First-principles data

tetragonal CdPb4S3Se2 in I4mm, No. 107 (+2.25% (110) biaxial strain, out-of-plane dimension fixed) was studied in r2SCAN meta-GGA, where its E_strain equals 9.462 meV atom⁻¹ and its half-trace of the in-plane stress tensor (compression negative) equals 2.250 GPa.

rhombohedral TiSrF6 in R-3m, No. 166 was studied in HSE06 hybrid DFT, where its theoretical E_g^dir equals 6.824 eV.